Computed values

Q: What does optB88-vdW give for nickel on the iridium site (site 2 of 2) in SrIr₂P₂ (P3₂) (on 1 of 18 sublattice sites) (remark: doubtful: it includes the strain energy of another functional's geometry)?
A: The substitution energy is 0.5 eV.

Task: estimate the GGA-PBEsol result for Zn substituting for Al (next to 2 Ag and 10 Al) in AgAl7 (Fm-3m) (1 in 28).
Answer: substitution energy 0.1 eV

Q: What does GGA-PBEsol give for aluminum on the gallium site (next to 1 As and 3 Sb) in InGa₃As₃Sb (P3m1) (on 1 of 12 sublattice sites)?
A: The substitution energy is 0.0 eV.

Task: estimate the DFT-LDA result for P substituting for N in ZrTiN (Pmmn) (1 in 8) (remark: doubtful: it includes the strain energy of another functional's geometry).
Answer: substitution energy 3.3 eV

Q: What does MACE-MPA-0 (machine-learned potential) give for N substituting for O (4-fold site) in KSbP2O8 (R-3) (1 in 32)?
A: The substitution energy is 5.3 eV.

Q: What does AM05 give for tellurium on the sulfur site (7-fold site) in Na₂PtS₂ (Cmc2₁) (on 1 of 12 sublattice sites) (remark: doubtful: it includes the strain energy of another functional's geometry)?
A: The substitution energy is 0.7 eV.

Q: What does HSE give for Sb substituting for Pd in PdAl2 (Fm-3m) (1 in 16) (remark: doubtful)?
A: The substitution energy is 1.9 eV.

Task: estimate the GGA-PBEsol result for Ni substituting for Zn in Cu2ZnSnS4 (I-4) (1 in 4) (remark: doubtful).
Answer: substitution energy 1.1 eV

Q: What does HSE give for Ta substituting for Nb (site 2 of 2) in Nb2Mo2S3Se5 (P3m1) (1 in 6) (remark: doubtful: it includes the strain energy of another functional's geometry)?
A: The substitution energy is 0.0 eV.

Q: What does r2SCAN+D3(BJ)-ATM give for selenium on the carbon site in MAX-phase Mo₂GaC (on 1 of 8 sublattice sites)?
A: The substitution energy is 2.5 eV.

Q: What does HSE give for tellurium on the sulfur site (site 3 of 3) in Cu₂HgSiS₄ (Pmn2₁) (on 1 of 16 sublattice sites)?
A: The substitution energy is 0.9 eV.

Q: What does rVV10 give for V substituting for Ti in TiSe2O6 (R3) (1 in 4)?
A: The substitution energy is 2.6 eV.

Q: What does GGA-PBEsol give for lanthanum on the calcium site in Ca₂ScRh₇P₃ (I4̄m2) (on 1 of 4 sublattice sites)?
A: The substitution energy is -0.8 eV.

Q: What does r2SCAN+SOC give for antimony on the rhodium site in L12 VRh₃ (on 1 of 24 sublattice sites)?
A: The substitution energy is 0.2 eV.

Task: estimate the r²SCAN result for bismuth on the tin site (2-fold site) in Sn₂InSbSe₅ (P2₁) (on 1 of 8 sublattice sites) (remark: doubtful: it includes the strain energy of another functional's geometry).
Answer: substitution energy 0.6 eV

Q: What does GGA-PBEsol give for indium on the magnesium site (site 2 of 2) in Mg₃Zn₄O₇ (Imm2) (on 1 of 6 sublattice sites)?
A: The substitution energy is 3.2 eV.

Task: estimate the MACE-MPA-0 (machine-learned potential) result for phosphorus on the oxygen site (5-fold site) in KBa₃Ru₂O₉ (P3̄m1) (on 1 of 18 sublattice sites) (remark: not the ground state).
Answer: substitution energy 3.7 eV

Task: estimate the r²SCAN result for silicon on the aluminum site in FeCu₂Al₄ (I4/mmm) (on 1 of 20 sublattice sites).
Answer: substitution energy 0.1 eV

Task: estimate the rev-vdW-DF2 result for sulfur on the nitrogen site (site 1 of 3) in YScN₂ (C2) (on 1 of 24 sublattice sites) (remark: doubtful: it includes the strain energy of another functional's geometry).
Answer: substitution energy 0.1 eV

Task: estimate the mBEEF result for Sb substituting for Co in Co2HfSi2 (I4/mmm) (1 in 10) (remark: doubtful: it includes the strain energy of another functional's geometry).
Answer: substitution energy 4.6 eV

Q: What does GGA-PBEsol give for tin on the copper site in stannite copper zinc germanium selenide (on 1 of 8 sublattice sites)?
A: The substitution energy is 1.6 eV.

Task: estimate the HSE result for chlorine on the nitrogen site (site 4 of 4) in Ti₅Ta₃N₄ (P4mm) (on 1 of 16 sublattice sites) (remark: doubtful: it includes the strain energy of another functional's geometry).
Answer: substitution energy 5.0 eV

Q: What does r²SCAN give for selenium on the oxygen site (site 2 of 3) in Ba₆O₅F (C2/m) (on 1 of 15 sublattice sites)?
A: The substitution energy is 2.3 eV.

Q: What does optB88-vdW give for tin on the ruthenium site in CsCl-type ruthenium aluminide (on 1 of 16 sublattice sites) (remark: doubtful: it includes the strain energy of another functional's geometry)?
A: The substitution energy is 1.7 eV.

Q: What does GGA-PBEsol give for platinum on the iridium site (site 1 of 2) in Sc₂Ir₃Rh₃B₄ (P2/m) (on 1 of 6 sublattice sites)?
A: The substitution energy is 0.0 eV.

Task: estimate the r2SCAN+SOC result for indium on the magnesium site in Ba₂Mg₃Zn (R3̄m) (on 1 of 12 sublattice sites) (remark: doubtful: it includes the strain energy of another functional's geometry).
Answer: substitution energy -1.0 eV

Q: What does SCAN+rVV10 give for zinc on the palladium site in Pd₂AgSn (P4/mmm) (on 1 of 16 sublattice sites) (remark: doubtful: it includes the strain energy of another functional's geometry)?
A: The substitution energy is 0.7 eV.

Task: estimate the BLYP result for platinum on the palladium site (next to 8 Ag and 4 Pd) in Pd₄Ag₅ (C2/m) (on 1 of 16 sublattice sites) (remark: doubtful: it includes the strain energy of another functional's geometry).
Answer: substitution energy 0.2 eV

Task: estimate the HSE result for nickel on the manganese site in tetragonal manganese mononitride (on 1 of 16 sublattice sites).
Answer: substitution energy 0.9 eV

Task: estimate the GGA-PBEsol result for germanium on the tantalum site in β-lithium orthotantalate (on 1 of 4 sublattice sites).
Answer: substitution energy 6.6 eV

Task: estimate the HSE result for Au substituting for Ir in MoIr3 (P63/mmc) (1 in 18).
Answer: substitution energy 2.1 eV

Q: What does r2SCAN+D3(BJ) give for molybdenum on the titanium site in B2 TiRu (on 1 of 16 sublattice sites) (remark: doubtful)?
A: The substitution energy is 2.2 eV.